IrB (iridium monoboride) (P-6m2) was studied in DFT (PBE), where its total magnetic moment per atom equals 0.0 μ_B/atom.
BiMnF8 (Cmmm) was studied in r2SCAN+U, where its total magnetic moment per atom equals 0.0 μ_B/atom.
Within DFT (r2SCAN), Mn6OsIr6 (I4mm) is found to have an E_form of -0.4 eV/atom.
Ta2NbN (C222_1) was studied in DFT (r2SCAN), where its calculated density equals 13.13 g/cm^3, its decomposition energy ΔEd (compound minus competing phases) equals 26 meV per atom, its E_coh equals 7.54 eV/atom and its DOS(EF) equals 0.40 per eV per atom.
Y3CoNi8 (R-3m) was studied in DFT (r2SCAN), where its average volume per atom equals 14 Å3/atom.
Fe2MnGe (Fm-3m) was studied in DFT (r2SCAN), where its E_form equals 0.0 eV/atom.
Within hybrid DFT (HSE06), Rb3(OH)3·2H2O (Pm) is found to have a calculated direct band gap of 5.63 eV.
Within r2SCAN+U, NiAcO3 (Pm-3m) is found to have an E_form of -2.5 eV/atom.
Cs2AgCdCl6 (I4/mmm) was studied in DFT (r2SCAN), where its E_form equals -1.5 eV/atom.
CsMn2Be2As3 (P4mm) was studied in DFT (r2SCAN), where its E_form equals -0.4 eV/atom.
TlMnFeS3 (Ama2) was studied in DFT (r2SCAN), where its calculated density equals 4.77 g/cm^3, its decomposition energy ΔEd (compound minus competing phases) equals 89 meV per atom and its E_coh equals 3.81 eV/atom.
Within DFT (PBE), TbPt3Be2 (P6/mmm) is found to have an E_form of -1.0 eV/atom.